- reaction Ir(C2H4)2(Cp)* + O* → Ir(C2H4)2* + cyclo[CH(O)CHCHCHCH]* on Ir(100): harmonic transition-state theory on r²SCAN+rVV10//rev-vdW-DF2 (remark: the same calculation in rev-vdW-DF2 missed its lab check on barriers; a bond is so stretched that an adsorbate may be little more than its pieces; the path may rise further; only an estimate, as no saddle converged) log10 of the reverse rate coefficient in s⁻¹ per surface site at 300 °C, for unit coverages of the reacting species -21.3